Calculated properties

[PBEsol] monoclinic NaAuI3 (C2/m, no. 12): hole mass (harmonic mean over directions) = 0.258 m_e
[r2SCAN+SOC] monoclinic Pt5Al (C2/m, no. 12): density of states within about 0.2 eV of the Fermi level = 0.718 states/eV per atom
[PBEsol] rhombohedral CrRuFeGe (R3m, no. 160), neutral Fe antisite on the Cr site (Fe(Cr)), 32-atom supercell (remark: doubtful: the moment doesn't fit the electron count, so bands are partly filled on this k-mesh): net spin moment of the cell = 2.819 μB, largest spin moment on one atom = 2.863 μB
[HSE06] rhombohedral YScSe2 (R3m, no. 160), (11-20) slab, thickness t = 3.8 Å: work function = 3.62 eV
[BEEF-vdW] La3Bi7, thin (010)-oriented layer, roughly 13 Å in thickness, outermost Bi sites occupied by Sb: density of states within about 0.2 eV of the Fermi level = 0.525 states/eV per atom
[PBEsol] monoclinic Sr3In11 (C2/m, no. 12), In-site Ge (Ge(In)) (10-fold site), substitution level 1/22: density of states within about 0.4 eV of the Fermi level = 0.390 states/eV per atom
[revTPSS] tetragonal V3Pd2 (I4/mmm, no. 139), neutral Pd-site vacancy (v(Pd)), 25-atom cell, V-rich growth conditions (remark: doubtful: it includes the strain energy of another functional's geometry): formation energy = 1.94 eV
[HSE06] tetragonal Rb2TiCl4Br2 (I4/mmm, no. 139), Cl-site Se (Se(Cl)), substitution level 1/16: lattice constant a = 7.392 Å, lattice constant c = 10.32 Å, mean distance from the doped site to its nearest neighbour = 2.440 Å, change in volume per atom = 0.971 %
[MACE-MPA-0 (machine-learned potential)] orthorhombic Cd2Hg3Te5 (Imm2, no. 44): shear modulus (Hill average) = 13.40 GPa, Young's modulus (Hill average) = 35.71 GPa, Poisson's ratio (Hill average) = 0.332, longitudinal speed of sound in a polycrystal = 2.845 km/s, transverse speed of sound in a polycrystal = 1.426 km/s, elastic Debye temperature = 143.0 K
[MEAM (force field)] Fe6Mn2Co (R-3): volume = 11.8 Å³ per atom
[PET-OMat-S (machine-learned potential)] rhombohedral V3RuNi3Si5 (R3m, no. 160), vanadium-site Cr (Cr(V)) (site 2 of 3), substitution level 1/9: substitution energy = 0.19 eV
[GFN1-xTB (tight binding)] Ge7C (R3m), under -1.6% of biaxial strain in the (111) plane (remark: doubtful: it relaxed to a cell whose proportions differ from the given one's by over 8%): density of states within about 0.4 eV of the Fermi level = 0.383 states/eV per atom